[HSE06] NbTi₃O₈ (C2/m, #12), In substitutional on Ti (In_Ti) (site 1 of 2), 1 in every 12 substituted (remark: doubtful: the cells may differ in a second way, such as a distortion that only some of them made, so their differences needn't come from the stated change): substitution energy = 3.5 eV
[PET-OMat-S (machine-learned potential)] AgAl (Fd-3m, #227), Zn substitutional on Al (Zn_Al), 1 in every 16 substituted: substitution energy = 0.0 eV
[r²SCAN] MgNiP₂O₇ (C2, #5), N substitutional on O (N_O) (site 1 of 4), 1 in every 21 substituted: substitution energy = 4.5 eV
[MACE-MPA-0 (machine-learned potential)] CdAs₂ (I4₁22, #98), Ni substitutional on Cd (Ni_Cd), 1 in every 8 substituted: substitution energy = 0.8 eV
[GGA-PBEsol] CdCN₂ (R-3m, #166), Pt substitutional on Cd (Pt_Cd), 1 in every 16 substituted: substitution energy = 3.1 eV
[HSE06] Y5SnS4 (I4/m), Br substituting for S, 1 in 12: substitution energy = 2.0 eV
[PET-OMAD-S (machine-learned potential)] Ir3Te8 (R-3), Se substituting for Te (4-fold site), 1 in 32: substitution energy = 0.1 eV
[r2SCAN+rVV10] ZrMoSe₃Te (P3m1, #156), As substitutional on Se (As_Se) (site 2 of 3), 1 in every 12 substituted: substitution energy = 1.3 eV
[GGA-PBEsol] In3AlN3As (P3m1), S substituting for As, 1 in 4: substitution energy = -1.5 eV
[GGA-PBEsol] Pb5HgTe6 (C2/m), Se substituting for Te (site 1 of 2), 1 in 24: substitution energy = -0.3 eV
[r²SCAN] ordered LiInS₀.₅Te₁.₅ (C2, #5), I substitutional on Te (I_Te) (site 1 of 2), 1 in every 12 substituted: substitution energy = 0.7 eV
[BLYP] NaAg₃S₂ (Fd-3m, #227), Ni substitutional on Ag (Ni_Ag), 1 in every 12 substituted (remark: doubtful: it includes the strain energy of another functional's geometry): substitution energy = 0.5 eV